Calculated properties

We ran r2SCAN on GdFe2B2 in I4/mmm and found that its net magnetic moment μ is 0.84 μ_B/atom.
When CoLaN in Cmcm is calculated with r2SCAN, the net magnetic moment μ is 0.00 μ_B/atom.